Simulation summary

When Na3Ir4As4 in I-43m is calculated with r2SCAN, the ρ$_{ph}$(300 K) along the best-conducting direction (r2SCAN) is 54.83 μΩ·cm, the maximum-to-minimum directional resistivity ratio from the r²SCAN functional is 1, the Ziman resistivity ρ$_{e}$-ph at T = 77 K (r²SCAN) is 9.26 μΩ·cm, the temperature coefficient of the phonon-limited resistivity at 300 K in r2SCAN is 0.36 % per K, the Drude scattering time τ at 300 K is 11.7 fs and the plasma energy ħω_p (r2SCAN) is 2.77 eV.
We ran r2SCAN on hexagonal CrV$_{7}$B$_{8}$P$_{4}$ in No. 187 and found that its ρ$_{ph}$(300 K) along the best-conducting direction (r2SCAN) is 16.16 μΩ·cm, its maximum-to-minimum directional resistivity ratio from the r²SCAN functional is 2.56, its Ziman resistivity ρ$_{e}$-ph at T = 77 K (r²SCAN) is 0.90 μΩ·cm, its temperature coefficient of the phonon-limited resistivity at 300 K is 0.471 % per K, its electron transport lifetime τ$_{tr}$ at 300 K (Drude model, r2SCAN) is 17.0 fs and its plasma energy ħω_p (r2SCAN) is 3.77 eV.
We ran r2SCAN on YPdPt2 in P4/mmm and found that its ρ$_{ph}$(300 K) along the best-conducting direction (r2SCAN) is 11.91 μΩ·cm, its maximum-to-minimum directional resistivity ratio from the r²SCAN functional is 1.26, its Ziman resistivity ρ$_{e}$-ph at T = 77 K (r²SCAN) is 2.49 μΩ·cm, its temperature coefficient of the phonon-limited resistivity at 300 K in r2SCAN is 0.35 % per K, its Drude scattering time τ at 300 K is 15.6 fs and its plasma energy ħω_p (r2SCAN) is 4.95 eV.
We ran r2SCAN on tetragonal Co$_{2}$KP$_{2}$ in No. 139 and found that its ρ$_{ph}$(300 K) along the best-conducting direction (r2SCAN) is 12.13 μΩ·cm, its maximum-to-minimum directional resistivity ratio from the r²SCAN functional is 18.52, its Ziman resistivity ρ$_{e}$-ph at T = 77 K (r²SCAN) is 1.79 μΩ·cm, its temperature coefficient of the phonon-limited resistivity at 300 K in r2SCAN is 0.40 % per K, its electron transport lifetime τ$_{tr}$ at 300 K (Drude model, r2SCAN) is 25.0 fs and its plasma energy ħω_p (r2SCAN) is 3.32 eV.
When tetragonal Ni$_{4}$Ho$_{3}$CaB$_{16}$ in No. 119 is calculated with r2SCAN, the ρ$_{ph}$(300 K) along the best-conducting direction (r2SCAN) is 29.74 μΩ·cm, the maximum-to-minimum directional resistivity ratio from the r²SCAN functional is 1.14, the Ziman resistivity ρ$_{e}$-ph at T = 77 K (r²SCAN) is 2.33 μΩ·cm, the temperature coefficient of the phonon-limited resistivity at 300 K in r2SCAN is 0.499 % per K, the electron transport lifetime τ$_{tr}$ at 300 K (Drude model, r2SCAN) is 29.3 fs and the plasma energy ħω_p (r2SCAN) is 2.32 eV.
We ran r2SCAN on trigonal La$_{3}$As$_{2}$Te in No. 164 and found that its ρ$_{ph}$(300 K) along the best-conducting direction (r2SCAN) is 20.73 μΩ·cm, its maximum-to-minimum directional resistivity ratio from the r²SCAN functional is 2.51, its Ziman resistivity ρ$_{e}$-ph at T = 77 K (r²SCAN) is 4.50 μΩ·cm, its temperature coefficient of the phonon-limited resistivity at 300 K in r2SCAN is 0.35 % per K, its electron transport lifetime τ$_{tr}$ at 300 K (Drude model, r2SCAN) is 21.0 fs and its plasma energy ħω_p (r2SCAN) is 3.00 eV.
We ran r2SCAN on Ba2PtIrN2 in P4/mmm and found that its ρ$_{ph}$(300 K) along the best-conducting direction (r2SCAN) is 1.50 μΩ·cm, its maximum-to-minimum directional resistivity ratio from the r²SCAN functional is 19.27, its Ziman resistivity ρ$_{e}$-ph at T = 77 K (r²SCAN) is 0.67 μΩ·cm, its temperature coefficient of the phonon-limited resistivity at 300 K in r2SCAN is 0.418 % per K, its electron transport lifetime τ$_{tr}$ at 300 K (Drude model, r2SCAN) is 44.0 fs and its plasma energy ħω_p (r2SCAN) is 5.21 eV.
We ran r2SCAN on orthorhombic Ni$_{2}$La$_{2}$I in No. 40 and found that its ρ$_{ph}$(300 K) along the best-conducting direction (r2SCAN) is 98.28 μΩ·cm, its maximum-to-minimum directional resistivity ratio from the r²SCAN functional is 11.02, its Ziman resistivity ρ$_{e}$-ph at T = 77 K (r²SCAN) is 31.16 μΩ·cm, its temperature coefficient of the phonon-limited resistivity at 300 K in r2SCAN is 0.347 % per K, its electron transport lifetime τ$_{tr}$ at 300 K (Drude model, r2SCAN) is 9.9 fs and its plasma energy ħω_p (r2SCAN) is 1.79 eV.
When hexagonal Ga$_{2}$Ca in No. 194 is calculated with r2SCAN, the ρ$_{ph}$(300 K) along the best-conducting direction (r2SCAN) is 25.82 μΩ·cm, the maximum-to-minimum directional resistivity ratio from the r²SCAN functional is 2.13, the Ziman resistivity ρ$_{e}$-ph at T = 77 K (r²SCAN) is 4.86 μΩ·cm, the temperature coefficient of the phonon-limited resistivity at 300 K in r2SCAN is 0.36 % per K, the electron transport lifetime τ$_{tr}$ at 300 K (Drude model, r2SCAN) is 42.6 fs and the plasma energy ħω_p (r2SCAN) is 1.91 eV.
When trigonal ZnRh$_{3}$Sc$_{2}$ in No. 164 is calculated with r2SCAN, the ρ$_{ph}$(300 K) along the best-conducting direction (r2SCAN) is 6.13 μΩ·cm, the maximum-to-minimum directional resistivity ratio from the r²SCAN functional is 1.03, the Ziman resistivity ρ$_{e}$-ph at T = 77 K (r²SCAN) is 0.90 μΩ·cm, the temperature coefficient of the phonon-limited resistivity at 300 K in r2SCAN is 0.37 % per K, the Drude scattering time τ at 300 K is 38.4 fs and the plasma energy ħω_p (r2SCAN) is 4.54 eV.
When Sc3AlN in Pm-3m is calculated with r2SCAN, the ρ$_{ph}$(300 K) along the best-conducting direction (r2SCAN) is 22.66 μΩ·cm, the maximum-to-minimum directional resistivity ratio from the r²SCAN functional is 1, the Ziman resistivity ρ$_{e}$-ph at T = 77 K (r²SCAN) is 1.74 μΩ·cm, the temperature coefficient of the phonon-limited resistivity at 300 K in r2SCAN is 0.42 % per K, the electron transport lifetime τ$_{tr}$ at 300 K (Drude model, r2SCAN) is 22.5 fs and the plasma energy ħω_p (r2SCAN) is 3.10 eV.
When orthorhombic Sn$_{2}$La in No. 65 is calculated with r2SCAN, the ρ$_{ph}$(300 K) along the best-conducting direction (r2SCAN) is 28.52 μΩ·cm, the maximum-to-minimum directional resistivity ratio from the r²SCAN functional is 1.98, the Ziman resistivity ρ$_{e}$-ph at T = 77 K (r²SCAN) is 8.17 μΩ·cm, the temperature coefficient of the phonon-limited resistivity at 300 K in r2SCAN is 0.342 % per K, the electron transport lifetime τ$_{tr}$ at 300 K (Drude model, r2SCAN) is 7.5 fs and the plasma energy ħω_p (r2SCAN) is 4.15 eV.
When orthorhombic PtLa in No. 63 is calculated with r2SCAN, the ρ$_{ph}$(300 K) along the best-conducting direction (r2SCAN) is 13.74 μΩ·cm, the maximum-to-minimum directional resistivity ratio from the r²SCAN functional is 1.83, the resistivity due to phonon scattering at 77 K, calculated with Ziman's formula is 3.98 μΩ·cm, the temperature coefficient of the phonon-limited resistivity at 300 K in r2SCAN is 0.34 % per K, the electron transport lifetime τ$_{tr}$ at 300 K (Drude model, r2SCAN) is 9.5 fs and the plasma energy ħω_p (r2SCAN) is 5.33 eV.
We ran r2SCAN on rhombohedral CuSrK$_{2}$ in No. 166 and found that its ρ$_{ph}$(300 K) along the best-conducting direction (r2SCAN) is 5.73 μΩ·cm, its maximum-to-minimum directional resistivity ratio from the r²SCAN functional is 1.64, its Ziman resistivity ρ$_{e}$-ph at T = 77 K (r²SCAN) is 1.38 μΩ·cm, its temperature coefficient of the phonon-limited resistivity at 300 K in r2SCAN is 0.344 % per K, its electron transport lifetime τ$_{tr}$ at 300 K (Drude model, r2SCAN) is 49.6 fs and its plasma energy ħω_p (r2SCAN) is 3.87 eV.
When hexagonal NbCaB$_{4}$ in No. 191 is calculated with r2SCAN, the ρ$_{ph}$(300 K) along the best-conducting direction (r2SCAN) is 18.44 μΩ·cm, the maximum-to-minimum directional resistivity ratio from the r²SCAN functional is 5.49, the Ziman resistivity ρ$_{e}$-ph at T = 77 K (r²SCAN) is 1.45 μΩ·cm, the temperature coefficient of the phonon-limited resistivity at 300 K in r2SCAN is 0.496 % per K, the electron transport lifetime τ$_{tr}$ at 300 K (Drude model, r2SCAN) is 8.7 fs and the plasma energy ħω_p (r2SCAN) is 4.71 eV.
When orthorhombic AlYSi in No. 63 is calculated with r2SCAN, the ρ$_{ph}$(300 K) along the best-conducting direction (r2SCAN) is 11.39 μΩ·cm, the maximum-to-minimum directional resistivity ratio from the r²SCAN functional is 2.61, the Ziman resistivity ρ$_{e}$-ph at T = 77 K (r²SCAN) is 1.64 μΩ·cm, the temperature coefficient of the phonon-limited resistivity at 300 K in r2SCAN is 0.39 % per K, the electron transport lifetime τ$_{tr}$ at 300 K (Drude model, r2SCAN) is 16.6 fs and the plasma energy ħω_p (r2SCAN) is 4.33 eV.
When rhombohedral La$_{2}$PI in No. 166 is calculated with r2SCAN, the ρ$_{ph}$(300 K) along the best-conducting direction (r2SCAN) is 30.27 μΩ·cm, the maximum-to-minimum directional resistivity ratio from the r²SCAN functional is 9.68, the Ziman resistivity ρ$_{e}$-ph at T = 77 K (r²SCAN) is 8.51 μΩ·cm, the temperature coefficient of the phonon-limited resistivity at 300 K in r2SCAN is 0.35 % per K, the electron transport lifetime τ$_{tr}$ at 300 K (Drude model, r2SCAN) is 18.8 fs and the plasma energy ħω_p (r2SCAN) is 2.46 eV.
We ran r2SCAN on LaThBeSi3 in Imm2 and found that its ρ$_{ph}$(300 K) along the best-conducting direction (r2SCAN) is 13.94 μΩ·cm, its maximum-to-minimum directional resistivity ratio from the r²SCAN functional is 1.69, its Ziman resistivity ρ$_{e}$-ph at T = 77 K (r²SCAN) is 2.15 μΩ·cm, its electron transport lifetime τ$_{tr}$ at 300 K (Drude model, r2SCAN) is 16.2 fs, its plasma energy ħω_p (r2SCAN) is 3.99 eV and its r2SCAN square-wire resistivity ρ (w = 8 nm, T = 300 K) is 27.4 μΩ·cm.
We ran r2SCAN on LiPt2Zn in Fm-3m and found that its ρ$_{ph}$(300 K) along the best-conducting direction (r2SCAN) is 4.23 μΩ·cm, its maximum-to-minimum directional resistivity ratio from the r²SCAN functional is 1, its Ziman resistivity ρ$_{e}$-ph at T = 77 K (r²SCAN) is 0.82 μΩ·cm, its temperature coefficient of the phonon-limited resistivity at 300 K in r2SCAN is 0.358 % per K, its electron transport lifetime τ$_{tr}$ at 300 K (Drude model, r2SCAN) is 24.1 fs and its plasma energy ħω_p (r2SCAN) is 6.94 eV.
When ThCu2Si2 in I4/mmm is calculated with r2SCAN, the ρ$_{ph}$(300 K) along the best-conducting direction (r2SCAN) is 22.16 μΩ·cm, the maximum-to-minimum directional resistivity ratio from the r²SCAN functional is 1.47, the Ziman resistivity ρ$_{e}$-ph at T = 77 K (r²SCAN) is 4.05 μΩ·cm, the temperature coefficient of the phonon-limited resistivity at 300 K in r2SCAN is 0.37 % per K, the electron transport lifetime τ$_{tr}$ at 300 K (Drude model, r2SCAN) is 14.4 fs and the plasma energy ħω_p (r2SCAN) is 3.70 eV.
We ran r2SCAN on orthorhombic Al$_{4}$NiY in No. 63 and found that its ρ$_{ph}$(300 K) along the best-conducting direction (r2SCAN) is 12.02 μΩ·cm, its maximum-to-minimum directional resistivity ratio from the r²SCAN functional is 3.3, its resistivity due to phonon scattering at 77 K, calculated with Ziman's formula is 2.15 μΩ·cm, its temperature coefficient of the phonon-limited resistivity at 300 K in r2SCAN is 0.383 % per K, its electron transport lifetime τ$_{tr}$ at 300 K (Drude model, r2SCAN) is 14.2 fs and its plasma energy ħω_p (r2SCAN) is 4.40 eV.
We ran r2SCAN on cubic Laves phase SrPd2 in Fd-3m and found that its ρ$_{ph}$(300 K) along the best-conducting direction (r2SCAN) is 18.85 μΩ·cm, its maximum-to-minimum directional resistivity ratio from the r²SCAN functional is 1, its Ziman resistivity ρ$_{e}$-ph at T = 77 K (r²SCAN) is 3.74 μΩ·cm, its temperature coefficient of the phonon-limited resistivity at 300 K in r2SCAN is 0.35 % per K, its electron transport lifetime τ$_{tr}$ at 300 K (Drude model, r2SCAN) is 31.3 fs and its plasma energy ħω_p (r2SCAN) is 2.88 eV.
When cubic Ag$_{2}$Na in No. 227 is calculated with r2SCAN, the ρ$_{ph}$(300 K) along the best-conducting direction (r2SCAN) is 6.08 μΩ·cm, the maximum-to-minimum directional resistivity ratio from the r²SCAN functional is 1, the Ziman resistivity ρ$_{e}$-ph at T = 77 K (r²SCAN) is 1.27 μΩ·cm, the temperature coefficient of the phonon-limited resistivity at 300 K in r2SCAN is 0.344 % per K, the electron transport lifetime τ$_{tr}$ at 300 K (Drude model, r2SCAN) is 21.6 fs and the plasma energy ħω_p (r2SCAN) is 6.11 eV.
When Os2Be7Si2B in R3m is calculated with r2SCAN, the ρ$_{ph}$(300 K) along the best-conducting direction (r2SCAN) is 65.80 μΩ·cm, the maximum-to-minimum directional resistivity ratio from the r²SCAN functional is 1.28, the Ziman resistivity ρ$_{e}$-ph at T = 77 K (r²SCAN) is 7.85 μΩ·cm, the temperature coefficient of the phonon-limited resistivity at 300 K is 0.436 % per K, the electron transport lifetime τ$_{tr}$ at 300 K (Drude model, r2SCAN) is 8.9 fs and the plasma energy ħω_p (r2SCAN) is 2.78 eV.